First-principles data

According to PBEsol, Cu4Ga4SeSTe6 (space group Pm) has an average DOS within approximately ±0.4 eV of the Fermi level of 0.430 states/eV per atom. At the MS2 level, Hf3NbO8 (space group P-4m2) (-0.75% biaxial strain in the (001) plane) shows a strain-induced change in total energy of 2.653 meV/atom and a ⟨σ_∥⟩ (tension positive) of -4.732 GPa. According to rVV10, C4H4O2 (space group P2_1) (pressure: 0.5 GPa) has an electron effective mass m* of 1.78 m₀. At the PBEsol level, Ni3In2Bi (space group P6_3/mmc) shows a formation energy from the elements of -0.11 eV per atom. According to GFN1-xTB (tight binding), Pb3HgTe4 (space group P-43m) has an elastic stiffness coefficient c11 of 55.79 GPa, an elastic stiffness coefficient c12 of 44.43 GPa and an elastic stiffness coefficient c44 of -10.04 GPa. According to HSE06+D3(BJ), C8H6Se2 (space group P2_1/c) (pressure: 6 GPa) (remark: without LO-TO splitting) has a highest optical phonon frequency at Γ of 3308 cm^-1. At the r2SCAN+SOC level, Na2ThSb2 (space group P-3m1) (shear strain of +0.75% between the [1-100] and [11-20] directions) shows a strain-induced change in total energy of 0.136 meV/atom and a shear stress component of 0.183 GPa. According to HSE06+BSE, Sc2VAsO8 (space group I-4) (remark: doubtful: the result may have an error that comes from the set-up or the analysis) has an energy of the lowest optically active exciton of 3.487 eV. At the r²SCAN level, OsS2Br12 (space group C2/m) shows a highest spin moment of any atom of 1.297 Bohr magnetons. According to HSE12s+SOC, ZrPtAl (space group P-62m) (-3% uniaxial strain along [1-100], other dimensions held) has a calculated VBM–CBM gap of 0.00 eV. At the PBEsol level, Ruddlesden-Popper Sr2SnO4 (space group I4/mmm) shows a hole eff. mass (directional harmonic avg.) of 1.311 m₀. According to LDA (VWN), SrCo4P3 (space group P4/mmm) (in the unit cell of SrRh4P3) has an average DOS within approximately ±0.2 eV of the Fermi level of 0.864 states/eV per atom. According to B3LYP, Al3NP2 (space group P3m1) has a calculated VBM–CBM gap of 1.55 eV. According to PBEsol+SOC, EuNiSnGe2 (space group I4mm) has a magnetic moment per atom of 1.35 μ_B/atom. At the r²SCAN level, Ni2AgCu5 (space group Pmm2) (-3% [100] uniaxial strain, lateral dimensions fixed) shows an average DOS within approximately ±0.2 eV of the Fermi level of 0.468 states/eV per atom, a strain-induced change in total energy of 9.614 meV/atom and a σ_uniaxial (tensile > 0) of -9.130 GPa. At the MACE-MPA-0+D3(BJ) (machine-learned potential) level, LiZn2GaS4 (space group I-42m) (-2.4% biaxial strain in (100), no Poisson relaxation) shows a strain-induced change in total energy of 10.74 meV/atom and a ⟨σ_∥⟩ (tension positive) of -3.887 GPa. At the HSEsol level, Ti (space group P6/mmm) (+1.2% shear strain between [11-20] and [1-100]) shows a calculated VBM–CBM gap of 0.00 eV. Experimentally, unstrained Ti (P63/mmc) has a band gap of 0 eV (a metal, no gap). At the LAK level, WMo3VC5 (space group Amm2) shows an average DOS within approximately ±0.2 eV of the Fermi level of 0.374 states/eV per atom. At the r²SCAN level, CaCuAs (space group I4_1md) shows a formation energy from the elements of -0.88 eV per atom. According to PBEsol, BaCa2InO4F (space group I4/mcm) has a mean atomic volume of 14.5 Å^3/atom. According to PBEsol, In2Al6As6BiSb (space group Cm) (shear strain of +1.5% between the [100] and [010] directions) has a strain-induced change in total energy of 0.438 meV/atom and a shear stress component of 0.365 GPa. At the PBEsol level, MgSc2GeO6 (space group R3) (remark: without LO-TO splitting) shows a highest optical phonon frequency at Γ of 649 cm^-1. According to r²SCAN, CdFeC2O6 (space group R-3) (ferromagnetic (10-10) planes stacked antiferromagnetically) (remark: doubtful: the cells may be in different spin or electronic states, so their differences needn't come from the stated change) has an E − E_FM (reference started ferromagnetic) of -282.6 meV per Fe atom. At the SevenNet-l3i5 (machine-learned potential) level, ordered In0.5Sc0.5N (space group P3m1) shows a K_0 of 133 GPa. At the GW (G0W0 from HSE06) level, Mo2SSe2Te (space group P3m1) (+1% biaxial strain in the (0001) plane) shows a calculated VBM–CBM gap of 0.88 eV. According to PBEsol, LaScAl2O6 (space group P-3m1) has a formation energy from the elements of -3.20 eV per atom. At the HSE06 level, V6GaN (space group R-3) shows an average DOS within approximately ±0.2 eV of the Fermi level of 0.552 states/eV per atom. At the optB88-vdW level, Pb2SbTe2Se (space group Pm) shows an average DOS within approximately ±0.4 eV of the Fermi level of 0.353 states/eV per atom. At the PBEsol+DMFT level, Mn3Al4 (space group Immm) shows a largest screened d-shell local moment in the paramagnetic phase of 2.342 Bohr magnetons and a maximum short-time (τ = 0) d-shell moment of 2.863 Bohr magnetons. According to PBEsol, CrCo2Ge (space group P4/mmm) (-0.8% biaxial strain in the (110) plane) has an average DOS within approximately ±0.2 eV of the Fermi level of 0.510 states/eV per atom, a Fermi velocity averaged over the Fermi surface of 2.390 10⁵ m/s, a DOS spin polarization near E_F of 94.69 %, a highest spin moment of any atom of 1.960 Bohr magnetons, a strain-induced change in total energy of 1.326 meV/atom and a ⟨σ_∥⟩ (tension positive) of -2.089 GPa. According to OFR2, TaIr3 (space group Pmmn) has an average DOS within approximately ±0.4 eV of the Fermi level of 0.615 states/eV per atom. At the GFN1-xTB (tight binding) level, PbGeSi4N8 (space group I-4) shows a lowest optical phonon frequency at Γ (imaginary shown as negative) of 112.5 cm^-1.